| Crystal | Space group | Case | Theory | Remark | Result |
|---|---|---|---|---|---|
| cubic ZrN | Fm-3m, cubic | dissolved Ru, chemical-potential range limited by precipitation of the pure elements or by vacancies forming spontaneously, without other compounds as competing phases | PBEsol on r2SCAN geometries | the same calculation in r2SCAN missed its lab check; this route is in doubt | Zr-rich equilibrium activation enthalpy of diffusion via V_Zr, with its most stable site as the zero of energy 6.42 eV; N-rich equilibrium activation enthalpy of diffusion via V_Zr, with its most stable site as the zero of energy 2.60 eV |
| hexagonal ZrB2 | P6/mmm, hexagonal | dissolved Co, chemical-potential range limited by precipitation of the pure elements or by vacancies forming spontaneously, without other compounds as competing phases | r²SCAN | this method missed its lab check; may not be converged with the cell's size; this route is in doubt | Zr-rich equilibrium activation enthalpy of diffusion via V_Zr, with its most stable site as the zero of energy 12.77 eV; B-rich equilibrium activation enthalpy of diffusion via V_Zr, with its most stable site as the zero of energy 6.36 eV |